## SrY2O4 in Pnma, (001) surface, atoms: as cut
r2SCAN results
semilocal ionisation energy: 6.61 eV
semilocal electron affinity: 2.31 eV

## calcium-ferrite-type CaGa2O4 in Pnma, (101) surface, atoms: as cut
r²SCAN+rVV10 results
semilocal ionisation energy: 8.40 eV
semilocal electron affinity: 4.29 eV

## zinc-blende magnesium sulfide, (110) surface, atoms: as cut
r2SCAN results
semilocal ionisation energy: 5.71 eV
semilocal electron affinity: 1.54 eV

## double perovskite calcium orthotellurate, (010) surface
r²SCAN+rVV10 results
semilocal ionisation energy: 6.99 eV
semilocal electron affinity: 2.55 eV

## K2HgSnSe4 in I-42m, No. 121, (110) surface, atoms: as cut
r²SCAN+rVV10 results
semilocal ionisation energy: 3.08 eV
semilocal electron affinity: 1.14 eV

## Sb(BF4)F4 in P2_1/c, No. 14, (001) surface
r²SCAN+rVV10 results
semilocal ionisation energy: 11.09 eV
semilocal electron affinity: 5.72 eV

## calcium metasilicate (CaSiO3) in P2_1/c, No. 14, (001) surface
r²SCAN+rVV10 results
semilocal ionisation energy: 7.42 eV
semilocal electron affinity: 1.72 eV

## CuIn3Sb2Te2 in P-4m2, No. 115, (100) surface
r²SCAN+rVV10 results
remark: from the mean of two unlike faces
semilocal ionisation energy: 4.68 eV
semilocal electron affinity: 4.56 eV

## Ra3SrTi4O12 in I4mm, No. 107, (310) surface
r²SCAN+rVV10 results
remark: the crystal distorts in a learned potential
semilocal ionisation energy: 5.59 eV
semilocal electron affinity: 3.34 eV

## Ti3SnO8 in Cmmm, No. 65, (100) surface, against: GaAs
r2SCAN results
remark: about 0.5 eV more on a face of like energy
semilocal ionisation energy: 7.27 eV
semilocal electron affinity: 5.09 eV

## Sn3WO6 in R-3, No. 148, (12-32) surface
r2SCAN results
remark: a learned potential puts a cut that couldn't be used 0.24 J/m² lower
semilocal ionisation energy: 5.02 eV
semilocal electron affinity: 4.26 eV

## MgZnS2 in P-4m2, No. 115, (100) surface, atoms: as cut
r²SCAN+rVV10 results
remark: from the mean of two faces 1.0 eV apart
semilocal ionisation energy: 5.63 eV
semilocal electron affinity: 2.41 eV

## LuAP (LuAlO3) in Pnma, No. 62, (100) surface, atoms: as cut
r²SCAN+rVV10 results
semilocal ionisation energy: 8.08 eV
semilocal electron affinity: 1.34 eV

## wurtzite-derived beryllium silicon nitride, (010) surface, atoms: as cut
r2SCAN results
semilocal ionisation energy: 6.45 eV
semilocal electron affinity: 0.65 eV

## cesium tellurate (Cs2TeO4) in Pnma, No. 62, (010) surface
r²SCAN+rVV10 results
semilocal ionisation energy: 6.89 eV
semilocal electron affinity: 3.04 eV

## Th3AsN3 in R3m, (11-20) surface
r²SCAN+rVV10 results
remark: a learned potential puts a cut that couldn't be used 0.26 J/m² lower
semilocal ionisation energy: 3.39 eV
semilocal electron affinity: 2.15 eV